Nb2AuC (R-3m); DFT (r2SCAN); lowest zone-centre optic mode frequency (negative when imaginary): 74.73 1/cm
BaSr3Hg4In4 (Pm), using the BaSr3Zn4In4 cell parameters; DFT-PBEsol; lowest zone-centre optic mode frequency (negative when imaginary): 42.01 1/cm
ZrAuZn2 (F-43m); DFT-PBEsol; lowest zone-centre optic mode frequency (negative when imaginary): 116.7 1/cm; electron-phonon coupling strength λ: 0.695; electronic MFP λe (T = 300 K): 3.724 nm
NiAs-type SnCu (P63/mmc), +1.5% shear strain between [0001] and [11-20]; DFT (r2SCAN); lowest zone-centre optic mode frequency (negative when imaginary): 105.2 1/cm
CdInBiTe (R3m); DFT (r2SCAN); lowest zone-centre optic mode frequency (negative when imaginary): 25.99 1/cm; κL,c(300 K): 4.768 W/(m·K)
YAgZrS4 (Imma); DFT (r2SCAN); lowest zone-centre optic mode frequency (negative when imaginary): 52.36 1/cm; κl,avg (300 K): 2.056 W/(m·K); directionally averaged lattice thermal conductivity at 300 K without isotope scattering: 2.061 W/(m·K)
CsRbH4N2 (Pm), +3% biaxial strain in the (001) plane, other dimensions held; DFT-PBEsol; lowest zone-centre optic mode frequency (negative when imaginary): 28.37 1/cm; mean electronic dielectric constant ε∞: 2.854; n∞ (orientational average): 1.689
tungsten (P6/mmm); hybrid DFT (HSE06); lowest zone-centre optic mode frequency (negative when imaginary): -257.4 1/cm
Cu3In (Pm-3m); DFT (LDA); lowest zone-centre optic mode frequency (negative when imaginary): 118.0 1/cm
SrCaCdAsSb (Cmc21), -1% uniaxial strain along [100]; DFT (r2SCAN); lowest zone-centre optic mode frequency (negative when imaginary): 51.52 1/cm
CsYBiH (P3m1); SG4; lowest zone-centre optic mode frequency (negative when imaginary): 44.35 1/cm
Ti2Sn3S10 (P-3m1), using the Hf2Sn3S10 cell parameters; HSE06+D3(BJ); lowest zone-centre optic mode frequency (negative when imaginary): 16.84 1/cm
SrPdAs (P63/mmc), using the SrPdP cell parameters; hybrid DFT (HSE06); lowest zone-centre optic mode frequency (negative when imaginary): 68.67 1/cm
InBi (P4/nmm), +1.6% biaxial strain in the (001) plane; hybrid DFT (HSE06); lowest zone-centre optic mode frequency (negative when imaginary): 40.89 1/cm
Al4N3As (Pmm2); PET-OMAD-S (machine-learned potential); lowest zone-centre optic mode frequency (negative when imaginary): 134.2 1/cm
BSi2As (I-42d), pressurized to 1.5 GPa; PET-OMAD-S (machine-learned potential); lowest zone-centre optic mode frequency (negative when imaginary): 142.9 1/cm
V9Ti2Re (Cmmm), +3% biaxial strain in (010), no Poisson relaxation; DFT (r2SCAN); lowest zone-centre optic mode frequency (negative when imaginary): 124.6 1/cm
Na2TlNbO4 (I-42m), biaxially strained by -1% in the (001) plane; r2SCAN+D3(BJ); lowest zone-centre optic mode frequency (negative when imaginary): 29.87 1/cm; mean electronic dielectric constant ε∞: 3.685; n∞ (orientational average): 1.920; extraordinary minus ordinary refractive index: -0.029
Nb5Mo (P4/mmm); PET-MAD-S 1.6 (machine-learned potential); lowest zone-centre optic mode frequency (negative when imaginary): 60.06 1/cm
YScAu4 (C2/m); PET-OMat-S (machine-learned potential); lowest zone-centre optic mode frequency (negative when imaginary): 62.01 1/cm
KCuI2 (I-42d); hybrid DFT (HSE06); lowest zone-centre optic mode frequency (negative when imaginary): 20.48 1/cm
TaNbRu4Pt2 (I4/mmm); DFT (r2SCAN); lowest zone-centre optic mode frequency (negative when imaginary): 80.57 1/cm
MgCd2Zn2S5 (Imm2), +1% biaxial strain in the (001) plane, other dimensions held; DFT (r2SCAN); lowest zone-centre optic mode frequency (negative when imaginary): 45.46 1/cm
barium metatantalate (P4/mmm); DFT-PBEsol; lowest zone-centre optic mode frequency (negative when imaginary): 62.33 1/cm; mean electronic dielectric constant ε∞: 5.427; κl,avg (300 K): 8.928 W/(m·K); phonon thermal conductivity perpendicular to the c-axis at 300 K: 10.94 W/(m·K); directionally averaged lattice thermal conductivity at 300 K without isotope scattering: 8.941 W/(m·K); n∞ (orientational average): 2.329
Cu3AgCl4 (I-42m), +1.6% biaxial strain in (001), no Poisson relaxation; DFT (r2SCAN); lowest zone-centre optic mode frequency (negative when imaginary): 24.53 1/cm
Cd2Zr3O8 (C2/m), under uniaxial strain of -2.4% in the [001] direction, other dimensions fixed; DFT (r2SCAN); lowest zone-centre optic mode frequency (negative when imaginary): 89.22 1/cm; mean electronic dielectric constant ε∞: 4.151; n∞ (orientational average): 2.038
Cu2ZnHfSe4 (I-42m); DFT-PBEsol; lowest zone-centre optic mode frequency (negative when imaginary): 43.83 1/cm
ZrCuSiAs-type LaZnAsO; DFT (r2SCAN); lowest zone-centre optic mode frequency (negative when imaginary): 59.85 1/cm
HfCr2 (Fd-3m); SG4; lowest zone-centre optic mode frequency (negative when imaginary): 164.8 1/cm
SrVNiAs2 (I-4m2); MACE-MPA-0 (machine-learned potential); lowest zone-centre optic mode frequency (negative when imaginary): 84.63 1/cm
BaInAlGe2 (P3m1); PET-OMat-S (machine-learned potential); lowest zone-centre optic mode frequency (negative when imaginary): 47.84 1/cm
La2Ag3AuSi4 (C222), at 4.5 GPa; DFT-PBEsol; lowest zone-centre optic mode frequency (negative when imaginary): 80.44 1/cm